With ωB97M-V/C-PCM//B3LYP-D4, we obtain for HF₂⁻-mediated Si–Ge bond scission in the SiGe model cluster SiH(GeH₃)F-GeH₃ in water (associative pathway, 3 additional explicit waters, etchant concentration 1 mol/L) (remark: this method missed its lab check; the change with temperature is unreliable; rough, as its top isn't a saddle; B3LYP-D4 and ωB97M-V disagree, so the saddle may be misplaced; ωB97M-V's barriers for Ge and SiGe are far above those from measured etch rates) a log10 of the pseudo-first-order Eyring rate constant per bond in s⁻¹ at 80 °C and 1 mol/L etchant of 4.1.
Calculations on H₃PO₄-facilitated splitting of the B(OH)₂-OSi(OH)₃ cluster (borosilicate glass model) at its B-O linkage by a water molecule in aqueous medium (associative pathway, 3 additional explicit waters, etchant concentration 1 mol/L) with r2SCAN-D4/SMD//B3LYP-D4 (remark: this method missed its lab check; the change with temperature is unreliable) yield a log10 of the pseudo-first-order Eyring rate constant per bond in s⁻¹ at 80 °C and 1 mol/L etchant of 4.1 and a log10 of the pseudo-first-order Eyring rate constant per bond in s⁻¹ at 160 °C and 1 mol/L etchant of 3.7.
Calculations on the aqueous cleavage of the Ga-O bond of Ga(OH)2(H2O)-OZn(OH)(H2O)2 (a cluster model of an oxide of In, Ga, Zn or Sn, such as IGZO or ITO) by HF with H3O⁺ (with 3 extra waters treated explicitly, 1 mol L⁻¹ preassembled etchant, metal first coordinates the incoming group) with PBE0-D3(BJ)/SMD//B3LYP-D4 (remark: this method missed its lab check; the change with temperature is unreliable; the metal has fewer neighbors than in many solids, so may react far more easily than its film; the metal may hold too few waters; ωB97M-V's barriers on metals are below measured ones; forms with a further bridge, which can be much lower, were left out) yield a log10 of the Eyring rate constant per bond (s⁻¹) at 80 °C and 1 M preassociated etchant of 4.1.
Calculations on Si–O bond cleavage in Si(OH)₂F-OSi(OH)₃ (a cluster model of SiO₂) by H₃PO₄ in aqueous solution (associative pathway, 3 additional explicit waters, etchant concentration 1 mol/L) with ωB97M-V/C-PCM//B3LYP-D4 (remark: this method missed its lab check; the change with temperature is unreliable) yield a log10 of the pseudo-first-order Eyring rate constant per bond in s⁻¹ at 80 °C and 1 mol/L etchant of 3.2 and a log10 of the pseudo-first-order Eyring rate constant per bond in s⁻¹ at 160 °C and 1 mol/L etchant of 2.6.
With r2SCAN-D4/SMD//B3LYP-D4, we obtain for wet-chemical oxidation of the Ge-H bond in GeH₃-H with an aqueous H₂O₂ solution (+3 explicit H2O, 1 M etchant, 1-step oxidation) (remark: this method missed its lab check; the change with temperature is unreliable; B3LYP-D4 and ωB97M-V disagree, so the saddle may be misplaced; ωB97M-V's barriers for Ge and SiGe are far above those from measured etch rates) a log10 of the pseudo-first-order Eyring rate constant per bond in s⁻¹ at 80 °C and 1 mol/L etchant of -1.8.
With r2SCAN-D4/SMD//B3LYP-D4, we obtain for HF₂⁻-mediated Si–Ge bond scission in the SiGe model cluster SiH(OH)₂-GeH₃ in water (associative pathway, 3 additional explicit waters, etchant concentration 1 mol/L) (remark: this method missed its lab check; the change with temperature is unreliable; ωB97M-V's barriers for Ge and SiGe are far above those from measured etch rates) a log10 of the pseudo-first-order Eyring rate constant per bond in s⁻¹ at 80 °C and 1 mol/L etchant of 5.2.
With ωB97M-V/C-PCM//B3LYP-D4, we obtain for the aqueous cleavage of the Si-Ge bond of Si(OH)3-GeH3 (a cluster model of SiGe) by water (3 further explicit waters, in pure water, associative path) (remark: this method missed its lab check; the change with temperature is unreliable; ωB97M-V's barriers for Ge and SiGe are far above those from measured etch rates) a log₁₀(k_TST/s⁻¹) per bond (pure H₂O, 80 °C) of -1.1 and a log₁₀(k_TST/s⁻¹) per bond (pure H₂O, 160 °C) of -0.2.
Calculations on solution-phase Ge–H scission by HF (germanium model cluster GeH(GeH₃)₂–H, water as solvent) (2 additional explicit water molecules, 1 M etchant, direct pathway without adduct formation) with ωB97M-V/C-PCM//B3LYP-D4 (remark: this method missed its lab check; the change with temperature is unreliable; ωB97M-V's barriers for Ge and SiGe are far above those from measured etch rates) yield a log10 of the pseudo-first-order Eyring rate constant per bond in s⁻¹ at 80 °C and 1 mol/L etchant of -14.3.
With PBE0-D3(BJ)/SMD//B3LYP-D4, we obtain for the aqueous reaction of water with the In₂O₃ model cluster InF₂(H₂O)-OIn(OH)₂(H₂O) that breaks the In–O bond (3 extra explicit H2O, pure water, hydrolysis reaction) (remark: this method missed its lab check; the change with temperature is unreliable; the metal has fewer neighbors than in many solids, so may react far more easily than its film; the metal may hold too few waters; ωB97M-V's barriers on metals are below measured ones; forms with a further bridge, which can be much lower, were left out) a log₁₀(k_TST/s⁻¹) per bond (pure H₂O, 80 °C) of 6.3 and a log₁₀(k_TST/s⁻¹) per bond (pure H₂O, 160 °C) of 7.4.
With LC-ωPBE-D3(BJ)/SMD//B3LYP-D4, we obtain for NH₂O⁻-mediated Si–O bond scission in the SiO₂ model cluster Si(OH)₂F-OSi(OH)₃ in water (associative pathway, 3 additional explicit waters, etchant concentration 1 mol/L) (remark: this method missed its lab check; the change with temperature is unreliable) a log10 of the pseudo-first-order Eyring rate constant per bond in s⁻¹ at 80 °C and 1 mol/L etchant of 3.6.
Calculations on the Si–H bond-breaking reaction of SiH₃-H with HF in water (associative pathway, 3 additional explicit waters, etchant concentration 1 mol/L) with DLPNO-CCSD(T)/CBS//B3LYP-D4 plus ωB97M-V/SMD solvation (remark: this method missed its lab check; the change with temperature is unreliable) yield a log10 of the pseudo-first-order Eyring rate constant per bond in s⁻¹ at 80 °C and 1 mol/L etchant of -2.6.
Calculations on the aqueous oxidation of the Si-Si bond of Si(OH)3-SiH2BH3⁻ (a cluster model of boron-doped silicon) by peracetic acid (+3 explicit H2O, 1 M etchant, 1-step oxidation) with PBE0-D3(BJ)/SMD//B3LYP-D4 (remark: this method missed its lab check; the change with temperature is unreliable) yield a log10 of the pseudo-first-order Eyring rate constant per bond in s⁻¹ at 80 °C and 1 mol/L etchant of -0.6.
With PBE0-D3(BJ)/SMD//B3LYP-D4, we obtain for acid attack by aqueous H₃O⁺ on the silicon nitride model cluster Si(NHSiH₃)F₂-NHSiH₃ with hydrolysis of its Si–N bond (associative pathway, 3 additional explicit waters, etchant concentration 1 mol/L) (remark: this method missed its lab check; the change with temperature is unreliable; ωB97M-V's Si-N barriers are far below those from measured etch rates) a log10 of the pseudo-first-order Eyring rate constant per bond in s⁻¹ at 80 °C and 1 mol/L etchant of 2.8 and a log10 of the pseudo-first-order Eyring rate constant per bond in s⁻¹ at 160 °C and 1 mol/L etchant of 3.0.
With LC-ωPBE-D3(BJ)/SMD//B3LYP-D4, we obtain for the aqueous cleavage of the Si-H bond of Si(SiH3)3-H (a cluster model of silicon) by two HF (direct mechanism with no adduct intermediate, 3 additional explicit waters, preformed etchant complex at 1 mol/L) (remark: this method missed its lab check; the change with temperature is unreliable) a log10 of the Eyring rate constant per bond (s⁻¹) at 80 °C and 1 M preassociated etchant of -4.2.
Calculations on the aqueous cleavage of the Si-H bond of SiH(SiH3)2-H (a cluster model of silicon) by HF2⁻ with NH4⁺ (associative mechanism, 3 additional explicit waters, preformed etchant complex at 1 mol/L) with PBE0-D3(BJ)/SMD//B3LYP-D4 (remark: this method missed its lab check; the change with temperature is unreliable) yield a log10 of the Eyring rate constant per bond (s⁻¹) at 80 °C and 1 M preassociated etchant of -0.8.
Calculations on Ge-H scission by OH⁻ (aq., Ge(SiH₃)₂(OH)-H cluster for SiGe) (associative pathway, 3 additional explicit waters, etchant concentration 1 mol/L) with r2SCAN-D4/SMD//B3LYP-D4 (remark: this method missed its lab check; the change with temperature is unreliable; rough, as its top isn't a saddle; ωB97M-V's barriers for Ge and SiGe are far above those from measured etch rates) yield a log10 of the pseudo-first-order Eyring rate constant per bond in s⁻¹ at 80 °C and 1 mol/L etchant of -2.6.
Calculations on the aqueous cleavage of the Ga-O bond of Ga(OH)2(H2O)-OSi(OH)3 (a cluster model of a silicate of Ga) by OH⁻ (3 further explicit waters, etchant at 1 mol/L, hydrolysis) with LC-ωPBE-D3(BJ)/SMD//B3LYP-D4 (remark: this method missed its lab check; the change with temperature is unreliable; the metal has fewer neighbors than in many solids, so may react far more easily than its film; the metal may hold too few waters; ωB97M-V's barriers on metals are below measured ones; forms with a further bridge, which can be much lower, were left out) yield a log10 of the pseudo-first-order Eyring rate constant per bond in s⁻¹ at 80 °C and 1 mol/L etchant of 3.3.
With ωB97M-V/C-PCM//B3LYP-D4, we obtain for B–N bond cleavage in B(OH)₂-NHSiH₃ (a cluster model of SiBN) by H₃PO₄ in aqueous solution (associative pathway, 3 additional explicit waters, etchant concentration 1 mol/L) (remark: this method missed its lab check; the change with temperature is unreliable) a log10 of the pseudo-first-order Eyring rate constant per bond in s⁻¹ at 80 °C and 1 mol/L etchant of 3.4 and a log10 of the pseudo-first-order Eyring rate constant per bond in s⁻¹ at 160 °C and 1 mol/L etchant of 3.4.
Calculations on the aqueous cleavage of the Zn-O bond of Zn(OH)(H2O)2-OSn(OH)3 (a cluster model of an oxide of In, Ga, Zn or Sn, such as IGZO or ITO) by HF with H3O⁺ (with 3 extra waters treated explicitly, 1 mol L⁻¹ preassembled etchant, metal first coordinates the incoming group) with LC-ωPBE-D3(BJ)/SMD//B3LYP-D4 (remark: this method missed its lab check; the change with temperature is unreliable; the metal has fewer neighbors than in many solids, so may react far more easily than its film; the metal may hold too few waters; ωB97M-V's barriers on metals are below measured ones; forms with a further bridge, which can be much lower, were left out) yield a log10 of the Eyring rate constant per bond (s⁻¹) at 80 °C and 1 M preassociated etchant of 10.4.
Calculations on the aqueous cleavage of the Ge-O bond of GeH2(SiH3)-OH (a cluster model of SiGe) by HF2⁻ (3 further explicit waters, etchant at 1 mol/L, associative path) with DLPNO-CCSD(T)/CBS//B3LYP-D4 plus ωB97M-V/SMD solvation (remark: this method missed its lab check; the change with temperature is unreliable) yield a log10 of the pseudo-first-order Eyring rate constant per bond in s⁻¹ at 80 °C and 1 mol/L etchant of 1.7.
Calculations on the aqueous cleavage of the Si-O bond of SiF2-O in the ring SiF2O(SiH2O) (a cluster model of strained SiO2) by acid hydrolysis with H3O⁺ (associative pathway, 3 additional explicit waters, etchant concentration 1 mol/L) with LC-ωPBE-D3(BJ)/SMD//B3LYP-D4 (remark: this method missed its lab check; the change with temperature is unreliable; rough, as its top isn't a saddle; probably too high, as the hydronium must stay beside the bond) yield a log10 of the pseudo-first-order Eyring rate constant per bond in s⁻¹ at 80 °C and 1 mol/L etchant of 5.8 and a log10 of the pseudo-first-order Eyring rate constant per bond in s⁻¹ at 160 °C and 1 mol/L etchant of 5.5.
With LC-ωPBE-D3(BJ)/SMD//B3LYP-D4, we obtain for the aqueous reaction HfF₃-OSi(OH)₃ + F⁻ (Hf–O cleavage, Hf silicate cluster model) (1 M etchant, 3 more waters treated explicitly, bond from the metal to the incoming group forms first) (remark: this method missed its lab check; the change with temperature is unreliable; rough, as its top isn't a saddle; the metal has fewer neighbors than in many solids, so may react far more easily than its film; the metal may hold too few waters; ωB97M-V's barriers on metals are below measured ones; forms with a further bridge, which can be much lower, were left out) a log10 of the pseudo-first-order Eyring rate constant per bond in s⁻¹ at 80 °C and 1 mol/L etchant of 4.3.
With PBE0-D3(BJ)/SMD//B3LYP-D4, we obtain for HF-mediated Si–O bond cleavage of Si(OH)F₂-OH in water (associative pathway, 3 additional explicit waters, etchant concentration 1 mol/L) (remark: this method missed its lab check; the change with temperature is unreliable) a log10 of the pseudo-first-order Eyring rate constant per bond in s⁻¹ at 80 °C and 1 mol/L etchant of 6.4.
Calculations on Ge–O bond cleavage in Ge(OH)₂F-OGe(OH)₃ (a cluster model of GeO₂) by HCl in aqueous solution (associative mechanism, 3 additional explicit waters, preformed etchant complex at 1 mol/L) with LC-ωPBE-D3(BJ)/SMD//B3LYP-D4 (remark: this method missed its lab check; the change with temperature is unreliable) yield a log10 of the Eyring rate constant per bond (s⁻¹) at 80 °C and 1 M preassociated etchant of 6.4.